Simulation summary

When RbO₃Cl (No. 11) is calculated with HSE06, the average Rb-site bond length (9 nearest neighbors) is 3.090 Å.